We ran HSE06 hybrid DFT on Ag₄SrPbO₄ (silver strontium lead oxide) [C2] (remark: doubtful: it includes the strain energy of another functional's geometry) and found that its ΔE_mix vs. C2/c Ag₂PbO₂ and C2/c Ag₂SrO₂ is -3.766 meV per atom.